Simulation summary

Within r²SCAN, Y4PtZn3 (Im-3m) is found to have a bandwidth of hyperbolic dispersion of 0.00 eV, a C*ab of 4, a perceptual lightness L* of 74, an a* of 3, a CIELAB yellow-blue coordinate b* of 3 and a minimum ħω_p over polarizations of 3.54 eV.
Within r²SCAN, SrSnGe (Cmcm) is found to have a bandwidth of hyperbolic dispersion of 1.11 eV, a C*ab of 9, a perceptual lightness L* of 76, an a* of -2, a CIELAB yellow-blue coordinate b* of 9 and a minimum ħω_p over polarizations of 1.61 eV.
Lu3CuC4 (Immm) was studied in r²SCAN, where its bandwidth of hyperbolic dispersion equals 0.00 eV, its C*ab equals 13, its perceptual lightness L* equals 70, its a* equals -2, its CIELAB yellow-blue coordinate b* equals 13 and its minimum ħω_p over polarizations equals 2.37 eV.
Ca2C6P (P-3m1) was studied in r2SCAN+rVV10, where its bandwidth of hyperbolic dispersion equals 0.93 eV, its C*ab equals 12, its perceptual lightness L* equals 45, its a* equals 10, its CIELAB yellow-blue coordinate b* equals -7 and its minimum ħω_p over polarizations equals 1.57 eV.